DFT results

amorphous SiBCN network in which 8% of the atoms are hydrogen (simulation cell Si28B24N54C8H10), reaction Si-N + H2O → Si-OH + H-N of one molecule with one Si-N bond, one bond picked for low TS energy, r = 1.86 Å, attacked Si coordination: 3 N + 1 C, leaving N coordination: 3 Si (107°, 119° to the bond) by r2SCAN+rVV10 (remark: not checked against measurements; the glass is a bond-switching model; this glass's gap and easiest reactions may be those of defects) -> energy of the molecule beside the bond before it reacts (relative to the free gas and the empty glass) -0.88 eV